Calculated properties

Task: estimate the DFT-PBE result for germanium dioxide [P4$_3$2$_1$2, tetragonal].
Answer: calculated E$_{gap}$ 3.25 eV
In experiments on GeO2 (rutile, P42/mnm), the band gap is 4.68 eV.

Task: estimate the DFT (LDA) result for Ge$_2$SbGaTe$_5$ [P3m1, trigonal] (at 4 GPa).
Answer: average volume per atom 25.6 Å³ per atom

Task: estimate the DFT-PBE result for ScGaAlN3 [I4mm].
Answer: average volume per atom 10.1 Å³ per atom

Task: estimate the PET-MAD-S 1.6 (machine-learned potential) result for scandium gallium aluminum nitride (Sc$_3$Ga$_2$AlN$_6$) [P3m1, trigonal] (remark: without LO-TO splitting).
Answer: ω$_{max}$(Γ) 745 1/cm